H$_{2}$LiNa (R-3m) was studied in r2SCAN shifted to the HSE06 gap, where its ordinary-ray index of refraction at a wavelength of 589 nm equals 1.80 and its refractive index along the c axis at 589 nm equals 1.79.

Within r2SCAN+U shifted to the HSE06 gap, Eu$_{3}$FeO$_{6}$ (Cmc2$_{1}$) is found to have an a-axis refractive index at 589 nm of 2.16, a refractive index at 589 nm for light polarized along b of 2.10 and a refractive index along the c axis at 589 nm of 2.19.

Within r2SCAN shifted to the HSE06 gap, cadmium hexacyanoosmate(II) (P-31m) is found to have an ordinary-ray index of refraction at a wavelength of 589 nm of 2.00 and a refractive index along the c axis at 589 nm of 2.16.

Br$_{5}$Rb$_{4}$Tl (I4/m) was studied in r2SCAN shifted to the HSE06 gap with spin–orbit coupling, where its ordinary-ray index of refraction at a wavelength of 589 nm equals 1.76 and its refractive index along the c axis at 589 nm equals 1.79.

Within r2SCAN+rVV10 shifted to the HSE06 gap, CaCe$_{2}$Se$_{4}$ (I-42d) is found to have an ordinary-ray index of refraction at a wavelength of 589 nm of 2.68 and a refractive index along the c axis at 589 nm of 2.70.

Within r2SCAN+rVV10 shifted to the HSE06 gap, C$_{11}$H$_{11}$NO$_{6}$ (P-1) is found to have a refractive index at 589 nm in a direction 30° from the b axis of 1.49, a principal refractive index at 589 nm (52° from a) of 1.80 and a 589 nm refractive index for polarization 30° off the c-axis of 2.02.

Within r2SCAN+U+rVV10 shifted to the HSE06 gap, CaCl$_{6}$K$_{2}$Mn (R-3) is found to have an ordinary-ray index of refraction at a wavelength of 589 nm of 1.70 and a refractive index along the c axis at 589 nm of 1.68.

Ba$_{2}$ClH$_{2}$IO$_{2}$ (P3m1) was studied in r2SCAN shifted to the HSE06 gap, where its ordinary-ray index of refraction at a wavelength of 589 nm equals 1.76 and its refractive index along the c axis at 589 nm equals 1.79.

Within r2SCAN shifted to the HSE06 gap, Li3Pm2SmS6 (C2/m) is found to have a refractive index n for 589 nm light polarised normal to (001) of 2.40, an a-axis refractive index at 589 nm of 2.52 and a refractive index at 589 nm for light polarized along b of 2.52.

Within r2SCAN shifted to the HSE06 gap, O$_{6}$SbSrTe (P-31c) is found to have an ordinary-ray index of refraction at a wavelength of 589 nm of 1.65 and a refractive index along the c axis at 589 nm of 1.88.

Within r2SCAN shifted to the HSE06 gap, S$_{12}$Si$_{3}$Y$_{4}$ (R3c) is found to have an ordinary-ray index of refraction at a wavelength of 589 nm of 2.60 and a refractive index along the c axis at 589 nm of 2.61.

Pb$_{2}$S$_{6}$SbTl$_{3}$ (C2/m) was studied in r2SCAN shifted to the HSE06 gap with spin–orbit coupling, where its 589 nm refractive index for polarization 34° off the c-axis equals 3.16, its refractive index at 589 nm for light polarized along b equals 3.46 and its principal refractive index at 589 nm (17° from a) equals 3.54.